Simulation summary

HfO2 (Pca2₁), (001) film, ε_xx = ε_yy = +1%; r2SCAN+rVV10; average QTAIM atomic charge of Hf: 2.73 e; average QTAIM atomic charge of O: -1.37 e
oxygen-deficient m-Hf0.5Zr0.5O2, S.G. P21/c, 1.56% of the oxygen sublattice vacant without charge compensation, in-plane lattice fixed to the polar phase's (111) plane at +2% biaxial strain, most stable orientation of this phase, one Hf16Zr16O63 special quasirandom structure; r2SCAN+rVV10; average QTAIM atomic charge of Hf: 2.72 e; average QTAIM atomic charge of Zr: 2.60 e; average QTAIM atomic charge of O: -1.35 e
Hf0.5Zr0.5O2 (Pca2₁), in-plane lattice fixed to the polar phase's (001) plane at +1% biaxial strain, most stable orientation of this phase, one Hf16Zr16O64 special quasirandom structure; r2SCAN+rVV10; average QTAIM atomic charge of Hf: 2.73 e; average QTAIM atomic charge of Zr: 2.69 e; average QTAIM atomic charge of O: -1.36 e
oxygen-deficient m-HfO2, S.G. P21/c, 3.12% of the oxygen sublattice vacant without charge compensation, epitaxially matched to polar-phase (111) at -2% in-plane biaxial strain, oriented to minimize its own energy, Hf32O62 cell; r2SCAN+rVV10 (remark: the monoclinic phase is strongly distorted); average QTAIM atomic charge of Hf: 2.65 e; average QTAIM atomic charge of O: -1.37 e